First-principles data

compound; case; functional; remark; thermodynamically stable charge state at EF = E_VBM of orthorhombic Hf0.5Zr0.5O2 [e]; q_stable at EF = E_CBM of orthorhombic Hf0.5Zr0.5O2 [e]
interstitial H near the interface of orthorhombic Hf0.5Zr0.5O2(100) on amorphous SiO2; 2.7 Å into the amorphous SiO2 from interface 2, bonded to 1 O at charge +1, bonded to 1 Si + 1 Zr at charge -1; HISS; "one site in one model; shallow levels aren't counted; its depth differs with its charge"; 1; -1